Simulation summary

SrSnF6 [R-3m, no. 166] was studied in DFT-r2SCAN, where its median of the optical transition energies equals 14.01 eV. the (100) SmSF surface [P4/nmm, no. 129] (3.9 Å film) was studied in DFT-PBEsol, where its net magnetic moment μ equals 1.7 μ_B/atom. Within DFT-HSE06, the (100) surface of BaAs3 [P21/c] (12.9 Å film) is found to have an electron affinity χ of 2.3 eV. Experimentally, undoped Cu2ZnSnSe4 (I-4) has a band gap of 1.0 eV (direct). Within DFT-HSE06, a Cr dopant on a Sn site in kesterite-type CZTSe (20% Cr) is found to have a calculated widest DOS gap near the Fermi level EF of 0.520 eV, a calculated ε(lowest unoccupied) − ε(highest occupied) of 0.520 eV, a total spin magnetic moment of the cell of 2 μB and a highest spin magnetic moment among all atomic sites of 3.088 μB. Within r2SCAN+rVV10, HfZrPtSe6 [P3m1, no. 156] is found to have a length of lattice vector a of 3.745 Å and a cell parameter along the c axis of 17.87 Å. Within DFT-HSE06, a Se dopant on an O site in KNaZnO2 [C2/c, no. 15] (5% Se) is found to have a length of lattice vector a of 7.037 Å, a cell length b of 9.927 Å, a cell parameter along the c axis of 5.547 Å, a ⟨dNN⟩ (dopant site, 4-fold coordination) of 2.572 Å and a lattice volume change on a per-atom basis of 4.237 %. In4GaP4As [I-4m2, no. 119] was studied in vdW-DF2, where its average electron effective mass equals 0.03 m₀. A neutral Cu vacancy (site 1 of 3) in CoNiCu3Al5 [P4mm] (40-atom cell) was studied in r2SCAN+rVV10, where its DOS within ~0.4 eV of EF equals 0.217 states/eV per atom, its spin polarization P close to the Fermi level equals 8.94 %, its total spin magnetic moment of the cell equals 2.406 μB and its highest spin magnetic moment among all atomic sites equals 0.832 μB.